Calculated properties

We ran DFT (PBEsol) on the band of the bend of SiH bonded to Ge and two Si (2 modes per cell) at the reacting site before the step H* + H* → H2(g) (at two bonded surface atoms (Ge-H and Ge-H)) on Si(110)–H surface (1.3 nm² cell) and found that its harmonic vibrational frequency (intensity-weighted average) is 592 cm-1.